We ran PET-OMat-S (machine-learned potential) on the (010) face of orthorhombic Au₂Al (Cmc2₁) (8.9-Å-thick slab) and found that its surface energy is 0.96 J/m^2.
We ran PBEsol on monoclinic Cd₅Hg₇S₁₀Se₂ (Pm) and found that its formation energy is -0.35 eV/atom.
We ran PBEsol on cubic BaSrAgBi (F4̄3m) and found that its bulk modulus B0 is 33 GPa.
We ran PBEsol on Pt4Cu3Sn (I4/mmm) and found that its bulk modulus B0 is 216 GPa.